Calculated properties

We ran r2SCAN-L on CdSiO3 (R-3) and found that its heat of formation is -2.11 eV/atom. In experiments on CdSiO3 (phase not stated), the formation enthalpy is -1189 kJ/mol (298 K).
When TiV2Sb (P4_2/mmc) is calculated with r2SCAN meta-GGA, the heat of formation is -0.29 eV/atom.
When HfTiGeSi3 (C2) is calculated with DFT-LDA, the heat of formation is -0.59 eV/atom.
We ran HSE06 hybrid DFT on BaMgAuAg (R3m) and found that its heat of formation is -0.46 eV/atom.